PdPt2BiTe [P21/m] | WC (remark: doubtful: it includes the strain energy of another functional's geometry) | enthalpy of formation -0.2 eV atom⁻¹